First-principles data

We ran DFT-r2SCAN on Ni interstitial in hydrogenated amorphous silicon (a-Si:H, 10 at.% H) (q = -1, E$_F$ = E$_g$/2 above the VBM, average of the lowest-energy sites of all cells) (remark: not checked against measurements; a learned potential made the glass; the glass settled further in some cells) and found that its dissolution energy relative to bulk Ni is -0.14 eV and its E$_{sol}$ (ref. free Ni atom) is -4.73 eV.
When a free-standing 2.9 nm thick (100) film of AuAl2 (space group Fm-3m) (19 atomic layers, both faces Al-terminated, 300 K, current along [001]) is calculated with PBEsol on rescaled r2SCAN geometries (remark: not checked against measurements), the ballistic conductance per unit width is 28.6 G₀/nm, the ballistic conductance per unit cross-sectional area is 0.764 ×10¹⁵ S/m², the area-normalized ballistic conductance relative to bulk is 1.03 and the fraction of bulk conductivity at the same constant scattering time is 0.867.